Within r²SCAN+rVV10, orthorhombic Ag2AsSe3 [Imm2] is found to have a density of 5.80 g/cm³, an energy above competing phases of 54 meV/atom, a cohesive energy of 2.99 eV/atom and a states at Fermi level of 0.48 per eV per atom.
rhombohedral Y2Ni4Ga3 [R-3m] was studied in r²SCAN, where its volume equals 15.5 Å³/atom.